Computed values

Q: What does r2SCAN give for SrYZn2 (P4/mmm)?
A: The shortest Sr–Zn bond length is 3.20 Å and the shortest Y–Zn bond length is 3.20 Å.